Relaxed structures from a DFT study of an In dangling bond (backed by two As and two O) near the interface of Al2O3 on In-terminated InAs(001)

They can include metastable forms and reference structures, such as a clean host or a free molecule. Learned potentials proposed many of the starting structures, and made any amorphous part.

A reaction's end (Al62As40H3In48O104, charge +1), relaxed in r2SCAN:
257
Lattice="12.2171 0 0 0 12.2171 0 -0.1269 -0.2775 28.9809" pbc="T T T"
In 3.298 5.459 0.017
O 10.137 10.052 0.015
In 2.711 0.215 0.329
In 6.303 8.763 0.518
In 11.942 9.04 0.494
In 6.175 3.028 0.613
In 8.935 6.143 0.56
In 9.218 11.866 0.638
As 1.371 4.219 1.431
As 4.421 7.347 1.64
As 1.444 10.611 1.762
As 10.713 1.379 1.896
As 4.407 1.532 1.863
As 7.386 10.633 1.993
As 7.531 4.611 2.146
As 10.615 7.437 2.074
In 0.054 5.825 3.236
In 2.968 8.994 3.202
In 2.83 3.034 3.327
In 9.135 2.958 3.384
In 9.031 9.065 3.402
In -0.005 12.087 3.434
In 5.872 12.179 3.443
In 5.866 6.07 3.493
As 1.462 7.478 4.798
As 7.522 1.446 4.879
As 1.442 1.457 4.939
As 4.36 4.481 4.944
As 10.678 4.462 4.892
As 7.478 7.581 4.939
As 4.4 10.529 4.867
As 10.586 10.592 4.908
In 9.052 5.993 6.349
In 5.972 2.96 6.403
In 12.107 8.987 6.353
In 5.98 9.107 6.448
In 2.935 12.094 6.419
In 9.027 12.117 6.418
In 12.101 2.934 6.47
In 2.907 6.046 6.477
As 4.456 1.42 7.947
As 7.511 4.493 7.916
As 10.537 7.513 7.923
As 1.38 10.56 7.904
As 10.524 1.439 7.964
As 1.367 4.506 7.99
As 4.503 7.538 7.973
As 7.481 10.638 7.988
In 8.997 9.043 9.448
In 2.977 9.106 9.418
In 12.062 12.096 9.42
In 5.97 -0.047 9.538
In 2.921 2.967 9.453
In 8.991 2.971 9.482
In 6.003 5.98 9.505
In 11.99 5.971 9.505
As 1.427 7.533 10.84
As 1.342 1.451 10.948
As 10.514 10.604 10.944
As 4.463 4.432 11.027
As 4.406 10.65 11.04
As 7.46 1.522 11.082
As 10.467 4.451 11.104
As 7.512 7.515 11.052
In -0.003 9.136 12.313
In 2.823 5.963 12.406
In 8.996 -0.084 12.484
In 2.879 0.028 12.528
In 5.907 9.034 12.499
In 11.992 2.844 12.56
In 5.945 3.001 12.709
In 9.031 6.053 12.683
As 10.922 7.514 13.853
As 1.13 10.886 13.948
As 1.397 4.358 13.99
As 4.168 7.596 13.951
As 7.463 10.6 13.993
As 10.49 1.319 14.189
As 4.425 1.367 14.227
As 7.318 4.676 14.304
In 9.432 9.251 15.095
In 2.762 9.482 15.302
In 8.679 2.732 15.433
In 0.09 5.962 15.545
In 3.051 3.125 15.6
H 6.73 8.534 15.567
In 5.366 6.004 15.7
In 5.888 11.911 15.742
H 8.563 7.764 15.77
In 11.803 11.983 15.966
O 7.18 1.401 16.111
O 4.561 10.145 16.153
O 11.104 9.985 16.315
O 6.503 8.109 16.41
O 3.877 4.782 16.578
O 10.839 5.291 16.703
O 1.54 6.654 16.992
O 1.328 -0.026 17.192
Al 5.027 8.803 17.204
O 8.341 10.002 17.183
O 4.346 7.196 17.319
O 9.163 2.796 17.443
O 1.963 9.499 17.444
O 2.304 2.532 17.461
Al 8.031 8.289 17.477
O 11.489 1.359 17.688
Al 9.736 6.043 17.743
O 9.768 7.841 17.75
Al 3.107 5.951 17.759
Al 7.196 1.328 17.862
O 8.11 5.356 17.859
Al 10.836 9.24 17.887
O 5.987 0.048 17.992
Al 0.973 1.492 18.071
Al 1.402 7.995 18.122
Al 1.928 11.034 18.351
O 8.664 0.525 18.483
Al 8.704 11.01 18.543
Al 8.301 3.796 18.603
O 5.563 9.608 18.619
Al 10.059 1.754 18.671
O 6.807 2.803 18.772
O 10.449 10.687 18.815
O 12.111 8.5 18.926
O 7.354 7.763 19.027
O 3.407 11.499 19.014
Al 2.872 3.008 19.091
O 2.602 4.754 19.084
Al 5.073 11.233 19.059
O 2.573 7.303 19.222
O 5.486 5.108 19.449
O 10.027 5.832 19.462
O 1.622 1.883 19.747
Al 6.404 6.489 19.802
O 0.812 11.438 19.804
O 9.277 3.012 19.909
O 11.825 3.45 19.907
O 8.054 10.166 19.904
O 4.269 2.58 20.11
Al 5.805 3.533 20.058
Al 6.548 9.133 20.152
Al 11.256 11.466 20.163
O 10.683 0.907 20.276
O 0.273 6.209 20.306
Al 11.231 4.962 20.381
O 5.317 7.77 20.432
Al 1.916 5.565 20.521
Al 3.605 7.843 20.539
Al 11.689 7.825 20.57
O 5.594 10.749 20.784
Al 9.202 6.504 20.9
O 9.918 8.106 20.938
Al 0.619 2.709 21.132
O 7.541 6.086 21.15
O 3.022 9.359 21.227
Al 1.664 -0.092 21.286
Al 10.032 2.235 21.331
Al 8.934 9.709 21.409
O 3.062 6.478 21.515
O 10.632 10.49 21.51
O 3.406 0.01 21.631
O 5.984 1.062 21.639
O 6.745 3.584 21.571
Al 4.262 1.597 21.663
O 1.603 4.165 21.651
O 10.281 5.425 21.833
O 7.372 8.807 21.913
O 0.321 8.263 21.993
Al 4.136 10.573 21.956
O 1.054 1.284 22.145
Al 6.622 11.707 22.25
O 8.321 11.189 22.306
O 11.353 2.752 22.404
O 0.897 10.902 22.357
O 8.816 1.713 22.472
Al 1.711 9.318 22.506
Al 7.08 2.159 22.603
Al 7.098 5.188 22.659
O 3.929 2.671 22.956
O 5.294 5.182 22.954
Al 4.023 6.406 22.973
Al 11.494 10.75 23.059
O 4.813 7.926 23.175
O 5.41 10.886 23.196
Al 1.444 4.569 23.404
Al 6.53 8.184 23.373
Al 9.007 0.168 23.487
O 10.903 0.192 23.486
O 8.529 4.47 23.472
O 0.097 5.643 23.535
Al 0.017 1.564 23.582
Al 10.403 5.194 23.629
O 3.045 10.376 23.596
O 7.166 0.556 23.791
Al 0.054 7.497 23.816
Al 4.854 3.75 23.91
O 7.237 6.648 23.935
O 1.824 8.223 23.858
O 2.833 5.547 24.047
O 6.453 2.902 24.168
O 11.568 9.403 24.184
O 1.008 3.1 24.269
O 10.427 6.885 24.277
Al 4.288 11.316 24.444
O 4.538 0.693 25.043
Al 8.342 3.629 25.033
O 6.599 9.082 24.973
O 8.968 11.323 24.964
Al 2.711 9.174 25.083
O 0.735 0.838 25.21
O 10.144 4.099 25.195
Al 6.532 1.276 25.34
O 4.561 4.549 25.526
Al 7.511 10.467 25.556
Al 3.419 5.941 25.722
Al 7.358 6.426 25.739
O 0.354 7.542 25.701
O 3.597 7.743 25.79
O 4.236 10.164 25.785
O 8.222 2.013 25.854
Al 1.334 2.427 25.865
Al 12.02 9.303 25.925
Al 10.48 6.976 26.031
O 1.478 10.137 26.037
O 7.318 4.642 26.117
Al 5.236 8.432 26.187
O 6.481 11.746 26.237
O 11.424 10.947 26.436
Al 0.738 11.773 26.436
O 5.885 6.863 26.541
O 8.774 7.138 26.487
Al 4.138 1.417 26.611
Al 9.736 11.18 26.579
O 5.683 2.276 26.674
O 2.81 2.423 26.689
Al 10.936 4.021 26.765
Al 5.722 4.079 26.761
O 0.203 3.114 26.99
O 2.296 5.641 27.048
O 11.394 5.71 26.998
O 10.751 8.486 26.968
O 8.444 9.983 26.954
Al 5.132 10.992 27.122
Al 0.76 6.584 27.162
Al 8.742 1.821 27.577
O 4.069 0.001 27.734
O 9.521 0.244 27.706
O 5.53 9.406 27.725
Al 9.107 8.593 27.792
O 10.071 2.941 27.866
O 0.993 0.398 27.991
H 9.089 5.051 28.08
O 5.045 4.287 28.381
O 0.942 7.551 28.552
O 7.557 1.65 28.814
In 11.936 2.083 28.803
O 8.014 7.754 28.943

A reaction's end (Al62As40H3In48O104, charge +1), relaxed in r2SCAN:
257
Lattice="12.2171 0 0 0 12.2171 0 -0.1269 -0.2775 28.9809" pbc="T T T"
In 3.284 5.464 0.009
In 2.679 0.216 0.334
In 6.302 8.752 0.512
In 11.937 9.081 0.508
In 6.164 3.033 0.614
In 8.946 6.13 0.577
In 9.21 11.87 0.665
As 1.37 4.221 1.425
As 4.424 7.342 1.644
As 1.452 10.614 1.79
As 10.728 1.384 1.893
As 4.406 1.522 1.858
As 7.392 10.615 2.002
As 10.63 7.448 2.07
As 7.535 4.602 2.153
In 0.076 5.841 3.24
In 2.998 8.997 3.22
In 2.848 3.042 3.323
In 5.893 -0.031 3.445
In 9.156 2.962 3.393
In 9.048 9.063 3.421
In 5.881 6.074 3.5
In 0.008 12.104 3.451
As 1.494 7.475 4.809
As 7.555 1.442 4.885
As 1.474 1.464 4.944
As 4.384 4.48 4.948
As 10.712 4.465 4.893
As 7.503 7.574 4.949
As 4.438 10.53 4.877
As 10.614 10.589 4.916
In 6.012 2.969 6.406
In 9.095 6 6.356
In 12.152 8.996 6.364
In 2.975 12.101 6.423
In 9.064 12.116 6.431
In 12.143 2.944 6.48
In 2.944 6.045 6.495
In 6.023 9.111 6.467
As 4.511 1.417 7.946
As 7.562 4.498 7.917
As 10.591 7.514 7.929
As 1.43 10.567 7.911
As 10.577 1.434 7.966
As 1.423 4.491 8.013
As 4.54 7.544 7.985
As 7.538 10.63 8.009
In 3.032 9.127 9.442
In 12.119 12.1 9.435
In 6.026 -0.041 9.546
In 2.985 2.945 9.478
In 9.05 2.974 9.477
In 6.064 5.998 9.505
In 12.05 5.975 9.512
In 9.078 9.05 9.473
As 1.478 7.545 10.846
As 1.423 1.416 10.983
As 4.56 4.412 11.02
As 10.597 10.609 10.979
As 7.544 1.512 11.08
As 10.542 4.433 11.097
As 7.576 7.526 11.056
As 4.474 10.669 11.059
In 2.933 5.979 12.355
In 0.08 9.143 12.363
In 9.096 -0.055 12.516
In 6.029 9.098 12.52
In 2.927 -0.017 12.605
In 12.084 2.844 12.564
In 6.025 2.959 12.715
In 9.072 6.013 12.654
As 10.892 7.535 13.817
As 1.495 4.406 13.94
As 4.269 7.642 13.859
As 7.525 10.694 14.023
As 1.3 10.745 14.068
As 10.644 1.292 14.22
As 4.468 1.412 14.262
As 7.432 4.605 14.305
In 9.334 9.182 15.099
In 0.087 5.99 15.413
In 8.877 2.688 15.513
In 2.911 9.303 15.506
In 3.158 3.262 15.593
In 5.498 6.147 15.581
H 8.409 7.754 15.726
In 5.925 11.968 15.763
In 11.912 11.86 15.978
O 7.284 1.453 16.158
O 4.743 10.133 16.179
O 11.047 9.927 16.285
O 3.951 5.001 16.526
O 10.88 5.098 16.521
H 7.713 4.999 16.692
O 6.454 7.6 16.846
O 1.373 6.688 16.974
O 1.436 0.027 17.195
O 3.875 7.615 17.19
Al 5.189 8.763 17.217
O 2.368 2.619 17.418
O 1.804 9.56 17.441
O 8.563 9.757 17.384
O 8.109 5.261 17.539
O 9.314 2.874 17.559
Al 9.84 5.877 17.573
Al 3.004 6.089 17.632
Al 8.001 8.063 17.574
O 11.544 1.316 17.714
O 9.786 7.608 17.704
Al 10.62 9.218 17.848
Al 7.266 1.375 17.905
O 6.044 0.103 18.026
Al 1.031 1.553 18.009
Al 1.254 8.054 18.093
Al 1.954 11.054 18.361
O 8.722 0.523 18.483
O 5.869 9.616 18.57
Al 8.732 11.005 18.604
Al 10.16 1.737 18.745
O 6.919 2.885 18.792
Al 8.477 3.832 18.775
O 10.475 10.702 18.824
O 11.962 8.513 18.895
O 2.579 4.853 18.998
Al 5.176 11.181 19.023
O 3.502 11.32 18.969
Al 2.887 3.111 19.063
O 9.628 5.403 19.318
O 2.335 7.332 19.286
O 7.599 7.576 19.311
O 5.518 5.111 19.4
O 1.638 1.972 19.688
O 11.74 3.425 19.832
O 0.867 11.438 19.824
Al 6.289 6.506 19.93
O 9.26 2.865 20.048
Al 5.834 3.543 20.044
O 8.069 10.203 19.982
O 4.287 2.612 20.068
O 0.038 6.161 20.187
Al 6.589 9.149 20.215
Al 11.308 11.408 20.172
O 10.738 0.843 20.341
O 5.219 7.848 20.294
Al 11.03 4.878 20.375
Al 1.784 5.662 20.401
Al 11.622 7.828 20.535
Al 3.496 7.868 20.506
Al 8.957 6.582 20.689
O 9.867 8.083 20.834
O 5.595 10.711 20.784
Al 0.588 2.728 21.05
O 2.971 9.38 21.22
Al 1.651 -0.098 21.324
O 7.39 6.071 21.26
Al 10.017 2.096 21.425
O 3.005 6.469 21.463
Al 8.945 9.7 21.451
O 10.634 10.448 21.524
O 3.396 0.008 21.588
O 5.979 1.033 21.639
Al 4.259 1.595 21.612
O 6.713 3.56 21.59
O 1.517 4.223 21.554
O 10.086 5.519 21.73
O 0.306 8.233 21.939
O 7.362 8.777 21.94
Al 4.119 10.567 21.929
O 1.03 1.317 22.1
Al 6.617 11.687 22.284
O 11.33 2.779 22.386
O 0.862 10.915 22.379
O 8.318 11.152 22.383
Al 1.667 9.318 22.489
O 8.783 1.681 22.573
Al 7.045 2.14 22.624
Al 7.029 5.153 22.729
O 3.878 2.644 22.913
Al 3.953 6.388 22.931
O 5.217 5.152 22.95
O 4.793 7.894 23.076
Al 11.461 10.77 23.077
O 5.377 10.864 23.188
Al 1.36 4.59 23.321
O -0.004 5.652 23.432
Al 6.493 8.15 23.394
O 10.875 0.21 23.488
O 8.488 4.45 23.486
Al 10.292 5.242 23.543
Al 8.97 0.144 23.574
Al 0.012 1.594 23.558
O 3.017 10.37 23.582
O 7.116 0.515 23.825
Al -0.003 7.499 23.776
O 1.784 8.216 23.832
Al 4.781 3.716 23.898
O 2.751 5.542 24.009
O 7.157 6.61 23.997
O 6.383 2.878 24.166
O 0.981 3.126 24.232
O 10.362 6.907 24.245
O 11.542 9.392 24.152
Al 4.26 11.301 24.439
O 4.493 0.679 25.04
O 6.55 9.069 24.981
O 8.95 11.293 25.029
Al 8.338 3.628 25.062
Al 2.683 9.165 25.055
O 0.727 0.855 25.182
O 10.111 4.133 25.191
Al 6.486 1.265 25.353
O 4.508 4.547 25.51
Al 7.468 10.455 25.583
Al 3.346 5.923 25.685
O 0.308 7.524 25.66
O 3.588 7.719 25.728
O 8.19 2.001 25.849
Al 1.312 2.453 25.833
Al 7.311 6.404 25.792
O 4.198 10.149 25.782
Al 11.995 9.3 25.896
Al 10.443 6.968 25.999
O 1.451 10.133 26.002
O 7.271 4.618 26.131
Al 5.199 8.418 26.212
O 6.433 11.735 26.252
O 11.406 10.952 26.403
Al 0.718 11.779 26.408
O 8.747 7.1 26.507
Al 4.091 1.406 26.605
O 5.865 6.87 26.62
O 5.637 2.262 26.675
O 2.786 2.444 26.657
Al 9.717 11.099 26.661
Al 10.912 4.032 26.754
Al 5.665 4.062 26.752
O 10.69 8.507 26.889
O 0.186 3.133 26.965
O 2.255 5.657 27.04
O 11.361 5.724 26.998
O 8.362 9.947 26.993
Al 0.721 6.602 27.144
Al 5.079 10.983 27.127
Al 8.725 1.798 27.57
O 4.014 -0.005 27.726
O 9.489 0.218 27.722
O 5.468 9.403 27.744
O 10.059 2.919 27.836
Al 9.083 8.562 27.782
O 0.976 0.398 27.969
H 9.094 5.027 28.1
O 5.012 4.274 28.377
O 0.907 7.634 28.484
O 7.54 1.655 28.808
In 11.928 2.085 28.778
O 10.029 9.813 28.915
O 8.028 7.746 28.973

A reaction's end (Al62As40H3In48O104, charge +1), relaxed in r2SCAN:
257
Lattice="12.2171 0 0 0 12.2171 0 -0.1269 -0.2775 28.9809" pbc="T T T"
In 3.292 5.451 0.001
In 2.707 0.205 0.323
In 6.3 8.749 0.512
In 11.945 9.029 0.499
In 6.167 3.026 0.613
In 8.931 6.133 0.566
In 9.225 11.841 0.647
As 1.36 4.216 1.426
As 4.41 7.34 1.636
As 1.436 10.609 1.768
As 10.706 1.376 1.891
As 4.398 1.524 1.863
As 7.377 10.62 1.993
As 10.603 7.437 2.082
As 7.516 4.609 2.152
In 0.034 5.816 3.244
In 2.956 8.985 3.205
In 2.813 3.024 3.326
In 9.118 2.948 3.385
In 9.009 9.054 3.421
In 12.197 12.084 3.438
In 5.859 12.166 3.446
In 5.846 6.063 3.498
As 1.44 7.474 4.801
As 7.503 1.44 4.883
As 1.422 1.454 4.949
As 4.335 4.478 4.949
As 10.653 4.454 4.9
As 4.38 10.522 4.876
As 10.567 10.591 4.913
As 7.444 7.576 4.958
In 5.946 2.954 6.406
In 9.025 5.989 6.361
In 12.084 8.984 6.361
In 2.91 12.084 6.43
In 9.005 12.112 6.427
In 12.073 2.927 6.484
In 2.877 6.04 6.485
In 5.934 9.09 6.478
As 7.472 4.496 7.924
As 10.514 7.511 7.934
As 1.349 10.555 7.921
As 4.427 1.418 7.952
As 10.498 1.431 7.983
As 1.334 4.507 8.002
As 4.428 7.543 8.014
As 7.459 10.625 7.99
In 12.035 12.084 9.446
In 5.939 -0.065 9.529
In 2.884 2.962 9.461
In 8.963 2.981 9.486
In 5.947 5.974 9.514
In 11.969 5.979 9.524
In 8.975 9.041 9.463
In 2.89 9.096 9.49
As 1.315 1.447 10.968
As 4.4 4.436 11.046
As 1.322 7.548 10.953
As 7.465 7.515 11.041
As 4.382 10.645 11.047
As 10.491 10.592 10.978
As 7.43 1.51 11.06
As 10.444 4.46 11.112
In 8.977 -0.066 12.479
In 2.848 0.005 12.537
In 2.785 5.977 12.461
In 5.869 9.017 12.517
In 12.063 9.096 12.475
In 11.969 2.854 12.571
In 5.875 2.94 12.675
In 8.946 6.026 12.662
As 1.325 4.392 14.037
As 10.654 7.545 14.048
As 4.197 7.574 13.979
As 7.396 10.646 13.953
As 1.174 10.823 13.994
As 10.489 1.315 14.193
As 4.37 1.369 14.241
As 7.266 4.582 14.239
In 9.271 9.434 15.263
In 8.684 2.721 15.449
In 2.817 9.423 15.377
In 3.087 3.215 15.587
In -0.016 5.947 15.623
In 5.529 6.083 15.736
In 5.885 11.935 15.73
H 8.951 6.169 15.766
In 11.887 12.006 15.932
H 8.329 6.534 15.961
O 7.19 1.411 16.144
O 4.652 10.113 16.167
O 11.074 10.065 16.292
O 6.802 7.926 16.501
O 3.96 4.842 16.554
O 10.738 5.384 16.85
O 1.535 6.636 16.962
Al 5.293 8.723 17.041
O 1.383 -0.014 17.222
O 8.334 10.203 17.179
O 4.364 7.266 17.262
O 2.359 2.549 17.432
O 1.819 9.486 17.39
O 9.192 2.911 17.458
O 9.558 8.015 17.528
O 11.531 1.42 17.65
Al 3.145 5.995 17.72
Al 9.571 6.205 17.789
Al 7.812 8.607 17.8
Al 10.814 9.275 17.842
Al 7.18 1.32 17.89
O 6.007 0.022 17.998
Al 1.015 1.524 18.036
Al 1.356 7.965 18.1
O 8.006 5.418 18.222
Al 1.951 10.988 18.341
O 8.703 0.633 18.519
O 5.993 9.513 18.466
Al 8.776 11.132 18.588
Al 10.132 1.86 18.663
Al 8.273 3.775 18.676
O 6.793 2.785 18.797
O 10.505 10.733 18.8
O 12.02 8.429 18.866
O 3.518 11.151 18.932
O 2.623 4.773 19.044
Al 5.198 11.05 18.971
Al 2.892 3.034 19.068
O 2.587 7.32 19.163
O 7.63 7.748 19.343
O 5.446 5.101 19.477
O 10.132 6.147 19.458
O 1.62 1.93 19.706
Al 6.506 6.408 19.746
O 0.874 11.438 19.814
O 9.3 3.068 19.945
O 11.801 3.498 19.881
O 8.134 10.192 19.906
O 4.266 2.557 20.097
Al 5.781 3.53 20.072
Al 11.313 11.513 20.15
O 10.739 0.961 20.256
Al 11.19 5.023 20.328
O 0.312 6.193 20.304
O 5.359 7.751 20.299
Al 6.636 9.077 20.275
Al 1.934 5.539 20.5
Al 3.646 7.812 20.476
Al 11.649 7.769 20.542
O 5.617 10.63 20.726
Al 9.129 6.633 20.872
O 9.935 8.187 21.041
Al 0.61 2.721 21.09
O 7.524 6.052 21.2
O 3.038 9.305 21.208
Al 1.68 -0.119 21.323
Al 10.041 2.248 21.345
Al 9.006 9.748 21.434
O 3.1 6.455 21.464
O 10.675 10.571 21.503
O 3.43 -0.032 21.558
O 6.01 1.018 21.616
Al 4.284 1.556 21.63
O 6.737 3.553 21.57
O 1.627 4.143 21.629
O 10.231 5.477 21.778
O 0.312 8.255 21.946
Al 4.157 10.523 21.908
O 7.419 8.823 21.967
O 1.054 1.285 22.114
O 8.357 11.197 22.319
Al 6.661 11.699 22.271
O 11.368 2.771 22.396
O 0.929 10.884 22.381
O 8.826 1.702 22.475
Al 1.715 9.273 22.458
Al 7.084 2.138 22.598
Al 7.097 5.157 22.674
O 3.954 2.615 22.936
Al 4.038 6.383 22.935
O 5.294 5.148 22.957
O 4.849 7.899 23.1
Al 11.52 10.765 23.064
O 5.421 10.868 23.153
Al 1.433 4.567 23.373
Al 6.552 8.155 23.39
Al 9.032 0.173 23.51
O 10.923 0.207 23.503
O 8.537 4.439 23.464
O 0.079 5.636 23.485
Al 0.037 1.578 23.57
Al 10.382 5.197 23.577
O 3.075 10.342 23.564
O 7.175 0.539 23.791
Al 0.037 7.492 23.781
O 1.812 8.206 23.83
Al 4.85 3.713 23.899
O 2.829 5.539 24.011
O 7.235 6.616 23.962
O 6.455 2.878 24.163
O 11.557 9.397 24.164
O 1.021 3.101 24.257
O 10.418 6.878 24.257
Al 4.306 11.287 24.416
O 4.541 0.663 25.029
Al 8.357 3.616 25.035
O 6.597 9.07 24.974
Al 2.712 9.16 25.044
O 8.977 11.313 24.974
O 0.76 0.834 25.194
O 10.15 4.097 25.183
Al 6.537 1.262 25.338
O 4.553 4.529 25.511
Al 7.517 10.454 25.558
Al 3.411 5.924 25.689
O 0.347 7.529 25.675
O 3.612 7.725 25.738
O 8.231 1.995 25.846
Al 7.356 6.401 25.761
O 4.241 10.146 25.767
Al 1.346 2.424 25.854
Al 12.02 9.294 25.902
Al 10.482 6.963 26.01
O 1.482 10.126 26.004
O 7.314 4.617 26.119
Al 5.234 8.417 26.187
O 6.483 11.731 26.232
O 11.432 10.941 26.423
Al 0.749 11.765 26.417
O 8.78 7.11 26.493
Al 4.137 1.392 26.594
O 5.888 6.853 26.561
Al 9.744 11.155 26.594
O 5.679 2.255 26.661
O 2.822 2.416 26.676
Al 10.945 4.013 26.749
Al 5.71 4.056 26.751
O 10.745 8.482 26.938
O 0.215 3.109 26.979
O 2.296 5.642 27.027
O 11.396 5.703 26.988
O 8.44 9.963 26.956
Al 0.758 6.582 27.143
Al 5.125 10.977 27.108
Al 8.745 1.807 27.573
O 4.062 -0.016 27.723
O 9.512 0.223 27.714
O 5.517 9.395 27.723
O 10.082 2.923 27.846
Al 9.111 8.57 27.783
O 0.997 0.388 27.977
H 9.102 5.022 28.1
O 5.034 4.27 28.369
O 0.937 7.556 28.529
O 7.552 1.665 28.804
In 11.94 2.075 28.792
O 8.015 7.744 28.941
O 10.021 9.762 28.977
